1. Ta2W3Co4 [P-3m1, #164]: EAM (force field) bulk elastic modulus 200 GPa
2. Al2TiO5 [Pnnm, #58], +3% biaxial strain in the (010) plane: GLLB-SC calculated direct band gap 6.269 eV